Simulation summary

With r2SCAN, we obtain for cleavage through a sheet of La on Mo sites in the (100) plane of Mo [Im-3m] (lanthanum sheet concentration 2.52/nm², equivalent to 1 in every 4 primitive planar cells, neutral supercell, split at an interlayer distance of 1.58 Å) (remark: this method missed its lab check; r2SCAN probably overstates the clean faces' magnetism) a change in the relaxed work of separation per La atom (its segregation energy from the crystal to the new surface, negative if it embrittles) of -5.25 eV and a relative change in the relaxed work of separation (from the pure crystal's) of -31.1 %.